First-principles data

Compound  Symmetry  Theory  Energy of mixing from ScSi and ScGe in the Cmcm structure [meV/atom]
Sc2SiGe  Pm  MACE-MPA-0 (machine-learned potential)  8.993